{"compound": "NiBrI", "space_group": "R3m", "system": "-1.5% biaxial strain in the (0001) plane", "method": "PBE+D3(BJ)", "magnetic moment per atom [μB/atom]": 0.0}